- free-standing ZrO₂ slab (parent phase: polar orthorhombic Pca21, orientation: (010), cation layers: 6), polar axis c, with 2 × (O replaced by NH) on each face per 27 Å² cell: r²SCAN+rVV10 (remark: not checked against measurements) ⟨d_bond⟩ in cation layer 1 from the surface (both faces averaged) 2.112 Å, ⟨d_bond⟩ in cation layer 2 from the surface (both faces averaged) 2.156 Å, ⟨d_bond⟩ in cation layer 3 from the surface (both faces averaged) 2.152 Å
- phosphosilicate glass with one P to eight Si (modelled as Si32P4O74), reaction Si-O + H2O → Si-OH + H-O of one molecule with one Si-O bond, mean over 3 typical bonds: r²SCAN on r²SCAN+rVV10 geometries (remark: barely checked against measurements; the glass is a bond-switching model; probably about 0.2 eV too low, to judge by coupled cluster on molecules) Ea (from the molecule's lowest state next to the bond) 1.79 eV
- TaS(g) + e⁻ → Ta(g) + S⁻(g): r²SCAN-D4//ωB97X-D3(BJ) (remark: not checked against measurements; includes a large, rough spin-orbit shift; a ground state's spin is unsure; an atom's spin-orbit lowering may be too small) thermodynamic threshold (T = 0 K) 3.43 eV
- Na adatom on freestanding monolayer 1T-PtSe₂: rev-vdW-DF2 (remark: depends on the cell's size; such values missed their lab check) trap level Et − Ev (+1/0) 0.88 eV, trap depth Ec − Et (+1/0) 0.42 eV, (+1/0) charge transition level relative to the vacuum level -4.98 eV, trap level Et − Ev (0/−1) 1.60 eV, trap depth Ec − Et (0/−1) -0.29 eV, (0/-1) charge transition level relative to the vacuum level -4.27 eV
- ditantalum nitride [P-31m], Ru interstitial defect (Ruᵢ): DFT (r2SCAN) (remark: not checked against measurements; a lower, disordered structure isn't counted) heat of solution of Ru from bulk ruthenium 6.72 eV
- Ti2SnC MAX phase [P63/mmc]: RPBE + Boltzmann transport (remark: the same calculation in r2SCAN missed its lab check) phonon-limited electrical resistivity along a at 373 K 16.1 μΩ-cm, phonon-limited electrical resistivity along c at 373 K 41.6 μΩ-cm, ρph,avg at 373 K (average over directions) 20.3 μΩ-cm
- diamond cubic Si [Fd-3m], As on Si's site next to C on Si's site, net spin 1 μB at charge 0 and 0 μB at charge -1: DD-r²SCAN (remark: the pair isn't bound at some charges; such values missed their lab check) emission FWHM at 0 K for hole capture in charge state -1 0.15 eV
- alpha-cristobalite SiO₂ (101) surface carrying 4.9 × 10¹⁴ single silanols/cm², band of the antisymmetric deformation of CH3 bonded to C (mixed with the antisymmetric deformation of CH3 bonded to O; 2 modes per cell) at the reacting site after the step O-H* + Si(nPr)(OMe)3 → O-Si(nPr)(OMe)2* + MeOH, 1.6 nm² cell: r²SCAN+rVV10 (remark: such values missed their lab check in r2SCAN+rVV10; the product may have lower forms) mean harmonic wavenumber weighted by IR intensity 1481 cm-1, harmonic frequency with H replaced by D 1064 cm-1
- the reaction CCHCHCHC(C)CHC* + O* → CCHC(C)CHCHCC* + OH* on Ru(0001): harmonic transition-state theory on r²SCAN+rVV10//rev-vdW-DF2 (remark: the same calculation in rev-vdW-DF2 missed its lab check on barriers) log₁₀(k1/s⁻¹), forward step, per site with θ = 1 for each adsorbed reactant, T = 200 °C -8.1, log₁₀(k1/s⁻¹), forward step, per site with θ = 1 for each adsorbed reactant, T = 300 °C -4.3, log₁₀(k1/s⁻¹), forward step, per site with θ = 1 for each adsorbed reactant, T = 400 °C -1.6, log10(k_rev/s⁻¹) at 300 °C, per site at unit coverages 2.8
- Ge-H bond breaking on germanium with H2O as the attacking species (Ge(GeH₃)₂(OH)-H cluster, aq.), 3 further explicit waters, in pure water, direct path with no adduct: r²SCAN-D4/SMD//B3LYP-D4 (remark: this method missed its lab check; the change with temperature is unreliable; ωB97M-V's barriers for Ge and SiGe are far above those from measured etch rates) log₁₀(k_TST/s⁻¹) per bond (pure H₂O, 80 °C) -8.4, log₁₀(k_TST/s⁻¹) per bond (pure H₂O, 160 °C) -6.1
- TiN(100) (clean surface), surface Ti atom (bonded to 5 N, and to O of the adsorbate; 0.1 Å below the adsorbate-free surface's top heavy atom; one of 2 alike) beside reacted CF3COOH (split into C2F3O2 (on Ti) and H (on N)), coverage 0.86 per nm²: r²SCAN on r²SCAN+rVV10 geometries (remark: other products may be lower) ground-state Bader charge of Ti 1.90 e, Bader atomic charge q(Ti) in the core-hole final state, hole charge counted 1.52 e
- isolated neutral Na–Re diatomic system, lowest electronic state found, relative to the separate atoms: scalar-relativistic ωB97M-V (remark: not checked against measurements) interatomic potential energy U(r) at r = 0.25 Å 7865.7 eV, interatomic potential energy U(r) at r = 0.3 Å 5012.3 eV, interatomic potential energy U(r) at r = 0.35 Å 3338.2 eV, interatomic potential energy U(r) at r = 0.4 Å 2317.8 eV, interatomic potential energy U(r) at r = 0.45 Å 1657.7 eV, interatomic potential energy U(r) at r = 0.5 Å 1205.2 eV